Simulation summary

Q: What does PBEsol give for ε-InAu3 ((001) biaxial strain, ε = -0.75%)?
A: The density of states within about 0.2 eV of the Fermi level is 0.295 states/eV per atom, the energy relative to the unstrained cell is 1.068 meV/atom and the mean in-plane stress, positive in tension is -1.314 GPa.

Task: estimate the HSE12s result for ordered Zr0.5Ti0.5Zn2 (F-43m, No. 216).
Answer: volume 16.2 Å³/atom

Q: What does r2SCAN+D3(BJ)-ATM give for lutetium niobate (LuNbO4) (P21/c, No. 14)?
A: The lowest optical phonon at the zone centre (negative if imaginary) is -131.2 cm⁻¹, the mean electronic relative permittivity is 5.093 and the long-wavelength refractive index (mean over directions) is 2.257.

Task: estimate the HSE06 result for Pb2ZrCGe2 (I-4m2, No. 119).
Answer: theoretical band gap 0.00 eV

Q: What does MACE-MPA-0 (machine-learned potential) give for Ru5WN3 (P3m1, No. 156)?
A: The formation energy is 0.32 eV/atom.

Q: What does r2SCAN+D3(BJ)-ATM give for Cs3Li3As2 (R-3m)?
A: The formation energy is -0.64 eV/atom.

Task: estimate the HISS result for AgWHf2 (P4/mmm, No. 123).
Answer: theoretical band gap 0.00 eV

Task: estimate the r²SCAN result for ordered Hf0.5Zr0.25Ti0.25O2 (Cmm2, No. 35) ((001) biaxial strain, ε = -2.4%).
Answer: energy relative to the unstrained cell 17.04 meV/atom and mean in-plane stress, positive in tension -9.658 GPa

Q: What does HSE06 give for Bi2MgO6 (C2/m, No. 12)?
A: The volume is 13.6 Å³/atom.

Q: What does SevenNet-l3i5 (machine-learned potential) give for Pd3Fe (I4/mmm, No. 139)?
A: The elastic constant C44 is 87.31 GPa, the Poisson's ratio (Hill average) is 0.373, the longitudinal speed of sound in a polycrystal is 4.697 km/s, the transverse speed of sound in a polycrystal is 2.115 km/s and the elastic Debye temperature is 289.9 K.

Task: estimate the HISS result for ordered Cd0.25Hg0.75Se0.75Te0.25 (R3m, No. 160).
Answer: theoretical band gap 0.54 eV

Q: What does PBEsol give for MnCrNb2 (Fm-3m, No. 225) (-1% [001] uniaxial strain) (remark: without LO-TO splitting)?
A: The highest zone-center phonon is 272 cm-1.